First-principles data

When the neutral Vac_Sn defect (site 1 of 3) in ordered Sn1.5Ge1.5N4 (Pm) (28-atom cell, from the pure elements) is calculated with DFT-PBEsol, the formation energy is 8.3 eV.
When the neutral Vac_O defect in CaCuO2 (P4/mmm) (32-atom cell, from the pure elements) is calculated with MACE-MPA-0 (machine-learned potential), the formation energy is 2.5 eV.
We ran SevenNet-l3i5 (machine-learned potential) on the neutral H_i defect in ordered YTa0.5Nb0.5O4 (C2) (24-atom cell, from the pure elements) and found that its formation energy is 1.4 eV.
When the neutral Te_Se defect in ordered W0.5Mo0.5SeTe (P-6m2) (24-atom cell, from the pure elements) is calculated with PET-OMAD-S (machine-learned potential) (remark: doubtful: it includes the strain energy of another functional's geometry), the formation energy is 0.6 eV.